DFT results

compound  symmetry  case  functional  remark  energy of substitution [eV]
Ta4V3Rh  P4/mmm  W substituting for Ta, 1 in 16  GGA-PBEsol  -  0.10
Bi₂Sb₂Te₃  No. 166  As_Bi defect, substituted fraction x = 1/8  HSE06  doubtful: it includes the strain energy of another functional's geometry  0.12
Ba₄ScPb₃O₁₂  No. 229  As_Pb defect, substituted fraction x = 1/6  GGA-PBEsol  -  -3.17
Si7CGe6  R3  B substituting for Si (site 2 of 3), 1 in 14  HSE06  doubtful: it includes the strain energy of another functional's geometry  1.52
Si₃CGe₂  No. 20  B_C defect, substituted fraction x = 1/4  vdW-DF3-opt1  doubtful: it includes the strain energy of another functional's geometry  -0.01
MnFeCo2Ni4  P-4m2  Cu substituting for Mn, 1 in 4  r2SCAN+rVV10  -  1.06
Mg₂ScZn  No. 99  Al_Zn defect, substituted fraction x = 1/8  optB88-vdW  doubtful: it includes the strain energy of another functional's geometry  0.10
Ti₆Ga₂P  No. 189  Mn_Ti defect (12-fold site), substituted fraction x = 1/18  HSE06  -  2.32
Pd₃In₇  No. 229  Na_In defect (7-fold site), substituted fraction x = 1/28  r2SCAN+D3(BJ)  -  0.67
MgB₇  No. 12  Cd_B defect (site 2 of 5), substituted fraction x = 1/56  GGA-PBEsol  -  6.20
TaSi₂  No. 151  vanadium substitutional on Si, substituted fraction x = 1/18  OFR2  doubtful: it includes the strain energy of another functional's geometry  1.25
beta-InSe  P63/mmc  Te substituting for In, 1 in 16  HSE06+D3(BJ)  doubtful: it includes the strain energy of another functional's geometry  2.60
Ba₂Zn₄Ga₃Ge  No. 21  Cd_Ga defect (5-fold site), substituted fraction x = 1/9  GGA-PBEsol  doubtful  0.41
Ca₅Zn₃  No. 69  Cu_Zn defect (8-fold site), substituted fraction x = 1/12  PET-OMat-S (machine-learned potential)  -  0.40
pyrite-type MgSe₂  -  I_Se defect, substituted fraction x = 1/16  rSCAN  doubtful: it includes the strain energy of another functional's geometry  0.89
BaPt₃  No. 12  Ca_Ba defect (20-fold site), substituted fraction x = 1/9  MACE-MPA-0 (machine-learned potential)  -  -0.13
D024 TiPd3  P63/mmc  Sn substituting for Ti (site 2 of 2), 1 in 12  PET-MAD-S 1.6 (machine-learned potential)  -  0.58
zeta-Cu₁₀Sn₃  No. 176  In_Sn defect, substituted fraction x = 1/6  r²SCAN  doubtful  -0.31
4H-SnS₂  -  Ca_Sn defect, substituted fraction x = 1/8  r2SCAN-L  doubtful: it includes the strain energy of another functional's geometry  -0.13
TiIrCoAl  F-43m  Ru substituting for Ir, 1 in 8  r²SCAN  -  0.68
Ta5Mo3  C2/m  Zr substituting for Ta (site 3 of 3), 1 in 15  r²SCAN  -  0.65
In₂B₅N₇  No. 8  Al_B defect (site 4 of 5), substituted fraction x = 1/15  TM  doubtful: it includes the strain energy of another functional's geometry  -0.56
cotunnite HfO₂  No. 62  Cu_Hf defect, substituted fraction x = 1/16  r2SCAN+D3(BJ)-ATM  doubtful  11.93
HfTaVSi₆  No. 3  Nb_Ta defect, substituted fraction x = 1/4  r2SCAN+SOC  -  -0.21
Sr₂VN₃  No. 15  Sn_V defect, substituted fraction x = 1/4  r2SCAN+D3(BJ)-ATM  doubtful: it includes the strain energy of another functional's geometry  5.99
D019 WIr₃  -  In_W defect, substituted fraction x = 1/6  r²SCAN  -  0.87
AuAg₇  No. 225  Mg_Ag defect (next to 12 Ag), substituted fraction x = 1/28  r2SCAN+SOC  -  -0.43
ordered Ga₀.₄Al₀.₆N  No. 44  Cd_Al defect (site 2 of 2), substituted fraction x = 1/15  LDA  doubtful: it includes the strain energy of another functional's geometry  6.22
Na₅InO₄  No. 59  S_O defect (site 1 of 2), substituted fraction x = 1/16  GGA-PBEsol  -  1.37
La₂STe₂  No. 36  Bi_Te defect (10-fold site), substituted fraction x = 1/12  r2SCAN+D3(BJ)-ATM  doubtful: it includes the strain energy of another functional's geometry  2.34
Ruddlesden-Popper Ba2SnO4  I4/mmm  C substituting for O (next to 1 Sn), 1 in 20  HSE06  -  7.81
Pt3SeS5  -  Sb substituting for Pt (next to 6 S) in a sheet, 1 in 9  vdW-DF2  doubtful: it includes the strain energy of another functional's geometry  0.89